Simulation summary

## LiZn2ScO4 (I-4)
GW (G0W0@HSE06) results
calculated Eg: 5.31 eV

## tetragonal zircon bismuth orthovanadate, -1.6% biaxial strain in the (100) plane
hybrid DFT (HSE06) results
calculated Eg: 3.76 eV

## Ba3HfTi2O9 (Amm2), -2.25% biaxial strain in the (010) plane, other dimensions held
hybrid DFT (HSE06) results
calculated Eg: 3.93 eV

## Cs2KRbSe6 (Cm), on the lattice of Cs2KRbTe6
hybrid DFT (HSE06) results
calculated Eg: 1.90 eV

## paramontroseite vanadium dioxide, -1.6% biaxial strain in the (010) plane
hybrid DFT (HSE06) results
remark: doubtful
calculated Eg: 0.78 eV
measured: unstrained VO2 (phase not stated): band gap = 0.67 eV (semiconducting state, below transition)

## GaBiS (C2/m), +0.5% biaxial strain in the (100) plane
rev-vdW-DF2 results
remark: doubtful: the gap is so narrow that the bands may be crossed or inverted
calculated Eg: 0.02 eV

## W5Ta2Mo (Pm, monoclinic)
MS-PBEl results
calculated Eg: 0.00 eV

## SnPb5S5Se (Pm, monoclinic)
MS-PBEl results
calculated Eg: 0.26 eV

## HgNaSe (C2/m, monoclinic)
WC results
calculated Eg: 1.19 eV

## MoCrSm2O8 (I-4m2, tetragonal), +1.5% uniaxial strain along [001]
HISS results
remark: doubtful: the run may have ended in a false, metastable or unconverged electronic or spin state
calculated Eg: 0.00 eV

## Sn4Cu4La3 (I-43m, cubic), on the lattice of La3Cu4Ga4
DFT (r2SCAN) results
calculated Eg: 0.00 eV

## InSbS (C2/m)
LDA+SOC results
calculated Eg: 0.66 eV